We ran r²SCAN on FeGe<sub>2</sub>Mn [P4/mmm, no. 123] (P4/mmm order with 33% unlike pairs) (remark: doubtful: it includes the strain energy of another functional's geometry) and found that its energy relative to the P4/mmm order with 67% unlike pairs is -7.851 meV/atom.

When AlCo<sub>2</sub>Sn [I4/mmm, no. 139] is calculated with r²SCAN (remark: doubtful: it includes the strain energy of another functional's geometry), the energy relative to the P4/mmm order with 67% unlike pairs is -13.45 meV/atom.

When CoIrSc<sub>2</sub> [Fm-3m, no. 225] is calculated with PET-OMat-S (machine-learned potential), the energy relative to the P4/mmm order with 67% unlike pairs is -16.37 meV/atom.

We ran vdW-DF2 on AlFe<sub>2</sub>Ge [Fmm2, no. 42] (remark: doubtful: it includes the strain energy of another functional's geometry) and found that its energy relative to the P4/mmm order with 67% unlike pairs is -3.804 meV/atom.

We ran RPA@r2SCAN on Al<sub>2</sub>PtRu [Cmcm, no. 63] and found that its energy relative to the P4/mmm order with 67% unlike pairs is 43.82 meV/atom.